DFT results

| crystal | symmetry | case | functional | remark | result |
|---|---|---|---|---|---|
| RuO4 adsorbed on Ru(0001), with a quarter layer of O in hcp hollows (2×2) | - | coverage 0.99 per nm², intact | vdW-DF2 | not checked against measurements; partly dissociated, with a bond stretched by over 18%; at best metastable, as a reacted form is lower in r2SCAN+rVV10 | adsorption energy (negative if bound) -2.46 eV |
| α-cristobalite SiO2(101) with 4.9 Cl per nm² | - | reaction aniline → NHPh* + H* (by N-H scission, opening one of the surface's Si-O bonds), 1.63 nm² cell, gas at 10 Pa | transition-state theory on r2SCAN+rVV10 | this method missed its lab check on sticking probabilities; the product can fall back, so it assumes a further step that takes 1 s; with estimated vibrations | log10 of the net rate per site in s⁻¹, ignoring competing reactions (150 °C) -23.3; log10 of the net rate per site in s⁻¹, ignoring competing reactions (250 °C) -21.6; log10 of the net rate per site in s⁻¹, ignoring competing reactions (350 °C) -20.4; log10 of the net rate per site in s⁻¹, ignoring competing reactions (450 °C) -19.6 |
| the aqueous cleavage of the Y-O bond of Y(OH)2(H2O)-OSi(OH)3 (a cluster model of a silicate of Y) by H3PO4 | - | 3 further explicit waters, etchant at 1 mol/L, a path on which the metal first binds the new group | PBE0-D3(BJ)/SMD//B3LYP-D4 | this method missed its lab check; includes the metal's uptake of water; the metal may hold too few waters; forms with a further bridge, which can be much lower, were left out | Gibbs energy of the reactant complex relative to the separated reactants (25 °C) -96.8 kJ/mol; Gibbs energy of the first transition state relative to the separated reactants (Y-O forms, 25 °C) -80.9 kJ/mol; Gibbs energy of the first intermediate relative to the separated reactants (with the bond whole and a new group other than water on the metal, 25 °C) -123.6 kJ/mol; Gibbs energy of the second transition state relative to the separated reactants (2 H transfers, 25 °C) -100.4 kJ/mol; Gibbs energy of the second intermediate relative to the separated reactants (with the bond whole and a new group other than water on the metal, 25 °C) -105.0 kJ/mol; Gibbs energy of the product complex relative to the separated reactants (25 °C) -96.5 kJ/mol |
| bare alpha-Al₂O₃ (0001) | - | Hf atom (in HfI3; bonded to 3 I, and to 3 O of the surface) of reacted HfI4 (split into HfI3 (on Al and O) and I (on Al)), surface concentration Γ = 0.73 nm⁻² | HSE06 ΔSCF on r2SCAN+rVV10 geometries | its lab check passed, but had no case like this; its calibration, in a metal, may not carry over; other products may be lower; less sure, as electrons probably drifted into a level that the hole pulls down; less sure for a transition metal in a compound | core-level Hf 4f7/2 binding energy (from the vacuum level of the adsorbate-free surface, calibrated to one measured line) 22.87 eV |
| Ge_Ta defect 4.6 Å below the Ta(110) surface | - | - | r2SCAN+rVV10 on rescaled rev-vdW-DF2 geometries | the same calculation in rev-vdW-DF2 missed its lab check on pure metals | substitution energy (Ge taken from solid Ge, Ta returned to solid Ta) -0.50 eV |
| TiO₂ in the rutile structure with Sc on 2 of the Ti sites and 1 O site left vacant in 8 formula units | - | most stable configuration found, (101)-oriented film pseudomorphic on IrO₂, P1 symmetry | HSE06 on r2SCAN+rVV10 geometries | not checked against measurements | calculated band gap 4.0 eV |
| Si-H bond cleavage in Si(GeH₃)₂(SiH₃)-H (a cluster model of SiGe) by F⁻ in aqueous solution | - | associative pathway, 3 additional explicit waters, etchant concentration 1 mol/L | r2SCAN-D4/SMD//B3LYP-D4 | this method missed its lab check | Gibbs energy barrier at 25 °C (largest rise from the reactants or any minimum reached first) 113.4 kJ/mol; log10 of the Eyring rate per bond in s⁻¹ (25 °C, 1 mol/L of etchant) -7.1 |
| reaction of H₃PO₄ with Ga(OH)₂(H₂O)–AsH₂ (model compound for GaAs) that cleaves the Ga–As linkage in aqueous solution | - | no further explicit waters, etchant at 1 mol/L, a path on which the metal first binds the new group | r2SCAN-D4/SMD//B3LYP-D4 | this method missed its lab check; the change with temperature is unreliable; the metal has fewer neighbors than in many solids, so may react far more easily than its film; the metal may hold too few waters; ωB97M-V's barriers on metals are below measured ones | log10 of the Eyring rate per bond in s⁻¹ (80 °C, 1 mol/L of etchant) 3.8; log10 of the Eyring rate per bond in s⁻¹ (160 °C, 1 mol/L of etchant) 5.5 |
| AlN in the NaCl (B1) structure containing 4.17% zinc and 2.08% tantalum on the metal sites | - | 0 GPa, Al₄₅Zn₂TaN₄₈ quasirandom supercell, single configuration | r2SCAN+rVV10 | this method missed its lab check | energy relative to the wurtzite phase 309.8 meV per formula unit |
| aqueous cleavage of the Si-O bond of Si(C3H7)(OH)2-OSiH3 (a cluster model of a low-k film or a silane's monolayer) by water | - | in neat water with 3 additional explicit waters, associative route | B3LYP-D4/C-PCM | this method missed its lab check | Gibbs energy rise at 25 °C (between the two points that set ωB97M-V's barrier) 122.6 kJ/mol |
| hydroxylated m-ZrO₂(1̄11) with 4.5 bridging OH/nm² | - | reaction O-H* + Ru(EtCp)2 → O-Ru(EtCp)* + EtCpH (Ru(EtCp)2 = bis(ethylcyclopentadienyl)ruthenium) at a full inhibitor layer of (dimethylamino)trimethylsilane (bound by SiMe3(NMe2) + H* → SiC3H9* + C2H7N; 3.0 per nm²), less one molecule per cell,, 1.33 nm² surface unit cell | HSE06-D3(BJ)//r2SCAN+rVV10 | not checked against measurements | transition-state energy (relative to the separated reactants) 2.11 eV; activation barrier (from the adsorbed state) 3.29 eV; shift of the transition-state energy by the inhibitor (inhibited less uninhibited surface, each at its best site) 1.33 eV; reaction energy (from the separated reactants to the adsorbed products) 1.49 eV; reaction energy (from the separated reactants to the separated products) 1.06 eV |
| substrate-free ultrathin film of anatase-type TiO₂ (parent space group I41/amd, (001) orientation, 6 cation layers) | - | ε∥ = -2% (biaxial), no surface passivation | r2SCAN+rVV10 | this method missed its lab check | change from the bulk in the spacing between cation layers 1 and 2 (counted from the surface, mean of both faces) -2.7 %; change from the bulk in the spacing between cation layers 2 and 3 (counted from the surface, mean of both faces) 0.3 %; change from the bulk in the spacing between cation layers 3 and 4 (counted from the surface, mean of both faces) -0.1 % |
| gaseous AlCpCl2 | - | p = 10 Pa, p(N₂) = 100 Pa | unimolecular rate theory on ωB97M(2)//PBE0-D3(BJ) | the same calculation in ωB97M-V missed its lab check on main-group rates | log10 of an upper bound on the total one-step unimolecular decomposition rate in s⁻¹ (100 °C) -28.5; log10 of an upper bound on the total one-step unimolecular decomposition rate in s⁻¹ (200 °C) -18.5; log10 of an upper bound on the total one-step unimolecular decomposition rate in s⁻¹ (300 °C) -11.9; log10 of an upper bound on the total one-step unimolecular decomposition rate in s⁻¹ (400 °C) -7.3; temperature at which an upper bound on the total one-step unimolecular decomposition rate reaches 0.01 s⁻¹ 575 °C |
| ZnInGaO4 | R3m | W on Ga's site, in the growth that favours it most, with chemical potentials relative to the elements of -0.36 eV for W and -0.8 eV for Ga | r2SCAN with HSE06 band edges | an unsure finite-size correction; not checked against measurements | formation energy with Fermi level at valence band top (charge +3) -5.76 eV; formation energy with Fermi level in mid gap -1.22 eV |
| the gas-phase dissociation SiH2(NCO)⁻ → SiH(NCO) + H⁻ | - | - | ωB97M-V//ωB97X-D3(BJ) | not checked against measurements | dissociation energy at 0 K 3.58 eV |
| gaseous ethylbenzene (PhEt) | - | C atom (bonded to 2 H and 2 C), gas phase, single molecule | r2SCAN ΔSCF on r2SCAN+rVV10 geometries | - | core-level C 1s binding energy (from the vacuum level, calibrated to one measured line) 290.60 eV; core-level C 1s binding-energy shift (relative to C bonded to 4 H in gaseous CH4) -0.24 eV; initial-state part of the C 1s shift (relative to C bonded to 4 H in gaseous CH4) 0.67 eV; final-state (screening) part of the C 1s shift (relative to C bonded to 4 H in gaseous CH4) -0.91 eV |
| gas-phase ligand exchange Ti(N(CH3)2)4 + Si2H6 → TiH(N(CH3)2)3 + CH3N(CH3)SiH2SiH3 | - | - | ωB97X-D3(BJ) | - | Ti-H distance (new bond in the first product) 1.73 Å; Ti-H Mayer bond order (new bond in the first product) 0.92; Hirshfeld charge on the Ti in the first product 0.43 e; Si-N distance (new bond in the second product) 1.72 Å; Si-N Mayer bond order (new bond in the second product) 1.12; Hirshfeld charge on the Si at the reaction site in the second product 0.26 e |
| the reaction Cu(dmap)2* → Cu(dmap)* + dmap* on Al-terminated θ-CuAl2(001) precovered with 15.9 Al per nm² | - | 1.83 nm² cell, dmap: 1-dimethylamino-2-propoxide | RPBE//rev-vdW-DF2 | the surface itself rearranges | energy of the transition state relative to the gas-phase reactant -2.33 eV; energy of the transition state less that on the clean surface, both relative to the gas 0.17 eV |
| wurtzite-type Al₀.₇₅Sc₀.₂₅N with magnesium substituted on 8.33% and silicon on 8.33% of the cation sites | - | 0 GPa, Al₂₈Sc₁₂Si₄Mg₄N₄₈ quasirandom supercell, single configuration | r2SCAN+rVV10 | this method missed its lab check | optical permittivity perpendicular to c 4.81; optical permittivity along c 5.05 |
| ZB Al₀.₈₃Sc₀.₁₇N containing 4.17% lutetium (cation basis) | - | 0 GPa, Al₃₈Sc₈Lu₂N₄₈ quasirandom supercell, single configuration | DFT-PBEsol | not checked against measurements | lattice constant a 4.484 Å |
| an isolated pair of neutral In and Re atoms | - | lowest electronic state found, classical scattering by the repulsive part of the potential, by centre-of-mass energy | scalar-relativistic PBE0 | not checked against measurements | momentum-transfer cross section (at 100 eV) 5.54 Å²; momentum-transfer cross section (at 300 eV) 3.56 Å²; momentum-transfer cross section (at 1000 eV) 2.06 Å²; momentum-transfer cross section (at 3000 eV) 1.17 Å² |
| amorphous indium gallium zinc oxide with an atomic ratio of In:Ga:Zn = 2:1:1 | - | 13 O atoms (those within 4 Å of the defect) at an O vacancy holding one H (charge +1; as H on metal; the missing O was bonded to 2 In and 2 Zn; nearest metals Zn at 2.0 Å, In at 2.2 Å, In at 2.2 Å, Zn at 2.5 Å and Zn at 3.5 Å) | DFT (r2SCAN) | not checked against measurements; a learned potential made the glass; without the cell's charged background, about 0.2 eV higher per unit of positive charge | mean initial-state O 1s binding-energy shift (relative to the same atoms without the defect) 0.21 eV |
| the gas-phase dissociative electron attachment e⁻ + NiCl2(NCMe) → NiCl(NCMe)⁻ + Cl | - | NCMe: acetonitrile | ωB97M-V//ωB97X-D3(BJ) | not checked against measurements; spin-contaminated | thermochemical threshold energy at 0 K 2.36 eV |
| the gas-phase dissociation Ta(NtBu)Br2 → Ta(NtBu)Br + Br | - | - | ωB97M-V//ωB97X-D3(BJ) | not checked against measurements; a ground state's spin is unsure; spin-contaminated | bond dissociation energy at 0 K 4.55 eV |